Calculated properties

When rhombohedral SrCu2Zn [R-3m] is calculated with HSE03+SOC, the density of states within about 0.2 eV of the Fermi level is 0.413 states/eV per atom and the mean Fermi velocity is 8.005 10⁵ m/s. We ran r2SCAN on Mo2Co [I4/mcm] (on the lattice of Ta2Co) and found that its density of states within about 0.2 eV of the Fermi level is 1.128 states/eV per atom, its Drude plasma energy (mean over directions) is 3.675 eV, its Drude plasma energy (in the basal plane) is 3.465 eV, its Drude plasma energy (along c) is 4.064 eV, its resistivity times mean free path, ρλ (mean over directions) is 9.682 10⁻¹⁶ Ω m² and its resistivity times mean free path, ρλ (in the basal plane) is 10.81 10⁻¹⁶ Ω m². When trigonal PtRh2 [P-3m1] (fixed PtPd2 cell) is calculated with LDA, the density of states within about 0.2 eV of the Fermi level is 1.621 states/eV per atom and the mean Fermi velocity is 3.940 10⁵ m/s. When tetragonal Zr3MoCu2 [P4/mmm] is calculated with HSE06, the density of states within about 0.2 eV of the Fermi level is 0.849 states/eV per atom. We ran PBEsol+SOC on LiFePb2O6 [R3] and found that its density of states within about 0.2 eV of the Fermi level is 0.379 states/eV per atom, its largest spin moment on one atom is 1.356 μB and its largest orbital moment on one atom, in size is 0.008 μB. We ran r²SCAN+SOC on Sc3P2Se [Immm] and found that its density of states within about 0.2 eV of the Fermi level is 0.290 states/eV per atom. When cubic VMn3 [Pm-3m] is calculated with WC, the density of states within about 0.2 eV of the Fermi level is 1.501 states/eV per atom and the mean Fermi velocity is 3.580 10⁵ m/s. When tetragonal MgCdCu [P4/nmm] (fixed MgAgCu cell) is calculated with PBEsol (remark: doubtful: it relaxed to a cell whose proportions differ from the given one's by over 8%), the density of states within about 0.2 eV of the Fermi level is 0.258 states/eV per atom, the Drude plasma energy (mean over directions) is 7.678 eV, the Drude plasma energy (in the basal plane) is 7.937 eV, the Drude plasma energy (along c) is 7.131 eV, the resistivity times mean free path, ρλ (mean over directions) is 10.27 10⁻¹⁶ Ω m² and the resistivity times mean free path, ρλ (in the basal plane) is 9.523 10⁻¹⁶ Ω m². We ran LDA on tetragonal Mg2LaZn2 [I4/mmm] and found that its density of states within about 0.2 eV of the Fermi level is 0.882 states/eV per atom. We ran SCAN+rVV10 on Mg2HfRh4In [P4/mmm] (remark: doubtful: the average over energy may be far from the value at the Fermi level itself, and can even change the other way) and found that its density of states within about 0.2 eV of the Fermi level is 0.201 states/eV per atom. We ran HISS on ZrSi2-type HfGe2 (under biaxial strain of -0.75% in the (001) plane) and found that its density of states within about 0.2 eV of the Fermi level is 0.250 states/eV per atom, its energy relative to the unstrained cell is 1.504 meV/atom and its mean in-plane stress, positive in tension is -1.713 GPa. We ran PBEsol on orthorhombic TaWNb2C4 [Pmm2] and found that its density of states within about 0.2 eV of the Fermi level is 0.635 states/eV per atom, its shear modulus (Hill average) is 163.4 GPa, its Young's modulus (Hill average) is 418.7 GPa, its Poisson's ratio (Hill average) is 0.281, its longitudinal speed of sound in a polycrystal is 6.908 km/s and its transverse speed of sound in a polycrystal is 3.812 km/s. When BaYPd2P2 [P-3m1] is calculated with revTPSS, the density of states within about 0.2 eV of the Fermi level is 0.236 states/eV per atom. We ran HSE06 on hexagonal Ti4ZnSiC2 [P-6m2] and found that its density of states within about 0.2 eV of the Fermi level is 0.317 states/eV per atom. When orthorhombic Sc4Sb3Se [Cmmm] is calculated with OFR2, the density of states within about 0.2 eV of the Fermi level is 0.304 states/eV per atom. When hexagonal Zr2InZn6 [P6/mmm] is calculated with SG4, the density of states within about 0.2 eV of the Fermi level is 0.520 states/eV per atom.